DFT results

cubic InPd2Zn (Fm-3m, #225) by PET-OMat-S (machine-learned potential) (remark: without LO-TO splitting) -> ω_max(Γ) 162 cm-1
orthorhombic Nb3TaAsP3 (Pmm2, #25) by GGA-PBEsol (remark: without LO-TO splitting) -> ω_max(Γ) 393 cm-1
monoclinic AgYSr2Se4 (P2/m, #10) by optB88-vdW -> calculated direct gap Eg,dir 1.263 eV
rhombohedral Pt3Y2Si (R-3m, #166) by HSE12s -> volume per atom 17.8 Å³/atom
orthorhombic Cd4Se3Te (Pmm2, #25) by PET-OMat-S (machine-learned potential) -> formation energy per atom -0.58 eV/atom
triclinic Zn2Li3NaGe2Se8 (P1, #1) by GGA-PBEsol -> bulk elastic modulus 35 GPa
Cu3AsSe4 (I-42m), +4.5% shear strain between [110] and [001] by r²SCAN -> minimum optical phonon frequency ω_min at the Γ point (imaginary modes negative) 61.99 cm-1
monoclinic InCa2SbO6 (C2/m, #12), +0.8% biaxial strain parallel to (100) by GGA-PBEsol (remark: without LO-TO splitting) -> ω_max(Γ) 701 cm-1
hexagonal ZnCuAs (P63mc, #186), +0.8% biaxial strain parallel to (11-20) by r²SCAN+D4 -> DOS within ~0.2 eV of EF 0.054 states/eV per atom
AgCuIn4 (P4/mmm) by HSE -> volume per atom 22.8 Å³/atom
zinc-blende BeS (F-43m) by G0W0+BSE -> binding energy of the lowest Q = 0 exciton 0.377 eV, spectral position of the lowest-energy bright exciton 6.608 eV, index of refraction n at a wavelength of 589 nm accounting for electron-hole attraction 2.460
LiLa2CuO2S2 (P-4m2), +1.6% biaxial strain in the (100) plane, other dimensions held by GW (G0W0 from HSE06) -> calculated band gap 3.44 eV